Calculated properties

| Compound | Symmetry | Case | Method | Remark | Result |
|---|---|---|---|---|---|
| AuCaAs | P31m, trigonal | As-site S (next to 3 Au and 6 Ca), 1 out of 9 | hybrid DFT (HSE06) | doubtful: it includes the strain energy of another functional's geometry | substitutional energy -0.1 eV |
| WO2F2 | Cc, monoclinic | - | r2SCAN+rVV10 | - | a-axis lattice constant 9.126 angstrom; unit cell dimension b 3.880 angstrom; unit-cell edge length c 7.656 angstrom; mass density 6.850 g/cm^3; mean NN distance 1.808 angstrom; conventional-cell β 114.8 deg |
| Pb4S2SeTe | C2, monoclinic | neutral Pb on the Te site, 32-atom host supercell | AM05 | - | calculated E_LUMO − E_HOMO 0.000 eV |
| FeCuCa2O3S | P4/nmm, tetragonal | (100)-oriented surface, d_slab = 3.7 Å | HISS | doubtful: the run may have ended in a false, metastable or unconverged electronic or spin state | net magnetization 0.6 Bohr magnetons per atom |